We ran r²SCAN+rVV10 on C14H12Br2CoO6 (C2/c) and found that its μ_Co is 2.57 μ_B.
When LaNi4Ag (P-6m2) is calculated with DFT (r2SCAN), the μ_La is -0.07 μ_B.
When Ti3MnPd4 (P4/mmm) is calculated with DFT (r2SCAN), the μ_Mn is 3.33 μ_B.
We ran DFT (r2SCAN) on Ac2MgNbO6 (P21/c) and found that its μ_Nb is 0.43 μ_B.
When RbCuAm2S4 (Cmcm) is calculated with DFT (r2SCAN), the μ_Cu is -0.16 μ_B and the μ_Am is 5.94 μ_B.
When TiFe4Sn (F-43m) is calculated with DFT (r2SCAN), the μ_Ti is -1.26 μ_B, the μ_Fe is 2.55 μ_B and the μ_Sn is -0.06 μ_B.
We ran DFT (r2SCAN) on Cu3CoS4 (I-42m) and found that its μ_Co is 1.85 μ_B.
We ran DFT (r2SCAN) on Mo3CrGa2C2 (P3m1) and found that its μ_Cr is 2.13 μ_B.
We ran DFT (r2SCAN) on Zr5CoPb3 (P63/mcm) and found that its μ_Co is 1.41 μ_B.
When RbBiCuCl6 (C2) is calculated with r²SCAN+rVV10, the μ_Cu is 0.60 μ_B.
We ran DFT (r2SCAN) on Ca2YPtO6 (P21/c) and found that its μ_Pt is 0.34 μ_B.
When Y6RhTe2 (P-62m) is calculated with r²SCAN+rVV10, the μ_Rh is 0.06 μ_B.
When Mn12Zn4CN3 (P4/mmm) is calculated with DFT (r2SCAN), the μ_C is 0.23 μ_B.
When Rb3Eu(BO3)2 (Pnnm) is calculated with DFT (r2SCAN), the μ_Eu is 6.01 μ_B.
We ran DFT (r2SCAN) on triiron silicide (Fe3Si) (Pm-3n) and found that its μ_Fe is 2.64 μ_B and its μ_Si is -0.13 μ_B. Measurements on Fe3Si (DO3, Fm-3m) find an ordered moment of 2.2 μB (for Fe, B site).
We ran DFT (r2SCAN) on LaYSc6 (P-6m2) and found that its μ_La is 0.17 μ_B and its μ_Y is 0.31 μ_B.